formula	system	method	remark	result
reaction Mo(CH2CHCH2)Cp(CO)2* → Mo(CH2CHCH2)Cp(CO)* + CO* on Mo(110) precovered with 2.9 CH2CHCH2 per nm²	slab area 1.75 × 10⁻¹⁴ cm² per cell	RPBE//rev-vdW-DF2	the layer rearranges into a higher form than its reference, and a lower one may exist; the search may have missed a lower arrangement of the layer; only an estimate, as no saddle converged	Ea,app (from the gas-phase reactant) 1.48 eV; coverage-induced shift of the transition-state energy from its clean-surface value, both relative to the gas phase 3.41 eV
reaction Ir(EtCp)(chd)* → Ir(cyclo[CH2CHCHCHCHCH])(EtCp)* + H* on Ir(111) precovered with 7.4 O per nm²	1.61 nm² cell, chd: 1,3-cyclohexadiene	r2SCAN+rVV10//rev-vdW-DF2	the same calculation in rev-vdW-DF2 missed its lab check on clean surfaces' barriers; any barrier to entering the layer is left out	Ea,app (from the gas-phase reactant) -1.02 eV